hybrid DFT (HSE06) predicts that Mg4GeS5 (I4, #79) has a calculated E_gap of 1.8 eV.
M08-HX predicts that NaSnBr3 (Cmc21, #36) has a calculated E_gap of 5.0 eV.
DFT (r2SCAN) predicts that Ba4Cd2BiAs3 (Cm, #8) has a calculated E_gap of 0.4 eV.
hybrid DFT (HSE06) gives RbNa2H3 (Immm, #71) a calculated E_gap of 4.1 eV.
r2SCAN+D3(BJ)-ATM predicts that BiAsO4 (I41/a) (-1.5% biaxial strain in the (110) plane) has a calculated E_gap of 3.5 eV.
WC predicts that hR24-WB3 (R-3m, #166) has a calculated E_gap of 0.0 eV.
DD-r2SCANH gives MgCN2 (R-3m, #166) a calculated E_gap of 6.6 eV.
hybrid DFT (HSE06) gives NaSr2InI2Br4 (P1) (at 2 GPa) a calculated E_gap of 3.7 eV.
hybrid DFT (HSE06) predicts that ZrGe2N4 (R3m) has a calculated E_gap of 2.1 eV.
r2SCANh gives Ag4S3O3 (P1, #1) ((100)-plane biaxial strain: +1%) (remark: doubtful) a calculated E_gap of 0.8 eV.
r2SCAN+SOC gives CaGaN (P42/mmc, #131) a calculated E_gap of 0.0 eV.
r2SCAN+rVV10 gives W3Ru (Immm, #71) a calculated E_gap of 0.0 eV.